DFT results

hybrid DFT (HSE06) gives monoclinic C$_2$H$_8$NBr in P2$_1$/m a computed band-gap energy of 6.27 eV.

r2SCAN+rVV10 shifted to the HSE06 gap predicts that C14H13AgN2O10 in P-1, triclinic has a refractive index at 589 nm in a direction 29° from the a axis of 1.64, a n (λ = 589 nm, E at 20° to b) of 1.78 and a n(589 nm) at 18° from c of 1.93.

DFT (r2SCAN) gives hexagonal HfTaNi$_6$ in P$\bar{6}$m2 an ω$_p$ of 3.15 eV, an RMS Fermi velocity of 3.47 ×10⁵ m/s, a ρ·λ of 19.0 ×10⁻¹⁶ Ω m², a plasma frequency along the direction where it is lowest of 2.58 eV, an ω$_p$,max of 4.05 eV and a resistivity–mean free path product along the best axis of 9.87 ×10⁻¹⁶ Ω m².

r2SCAN+U gives monoclinic Cr(Se$_2$O$_5$)(HSeO$_3$) in P2$_1$/c an electron effective mass at 2° from the normal to the bc plane of 2.0 m0 and a m$_e$* at 2° from c of 10 m0.

DFT (r2SCAN) predicts that hexagonal HfNi$_5$ in P6/mmm has a D(E$_F$) of 0.78 per eV per atom.

hybrid DFT (HSE06) predicts that Li2CdNiF6 in R3 has a computed band-gap energy of 5.53 eV.

DFT (r2SCAN) predicts that monoclinic Pd$_5$Te$_2$ in C2/c has a mean atomic volume of 18.2 Å³ per atom.

DFT (r2SCAN) gives rhombohedral Y$_2$CBi in R$\bar{3}$m an yttrium 4d occupation number per atom of 1.9, a carbon 2p occupation number per atom of 3.4, a centroid of the occupied C 2p PDOS (E$_F$ = 0) of -1.88 eV, a bismuth 6s occupation number per atom of 1.7, a centroid of the occupied Bi 6s PDOS (E$_F$ = 0) of -11.07 eV and a bismuth 6p occupation number per atom of 3.5.

DFT (r2SCAN) gives monoclinic VNi$_2$PdPt in P2$_1$/m a ρλ along the worst axis of 29.1 ×10⁻¹⁶ Ω m².

DFT (r2SCAN) gives LiBa2AlSi2 in Ibam a ΔH$_f$ of -0.48 eV/atom.

r2SCAN+rVV10 predicts that orthorhombic CrAsS$_3$ in Pnma has a main component V$_{zz}$ of the EFG tensor at Cr of -0.61 ×10²¹ V/m², an asymmetry parameter η of the Cr EFG tensor of 0.95, a Cr NQCC (absolute value) of 2.21 MHz, a highest-frequency Cr NQR line of 1.26 MHz, a main component V$_{zz}$ of the EFG tensor at As of -17.1 ×10²¹ V/m² and an asymmetry parameter η of the As EFG tensor of 0.04.

DFT (r2SCAN) gives HfRuIn5 in P4/mmm a mean ε2 over 800–2500 nm (interband only, no Drude term) of 24.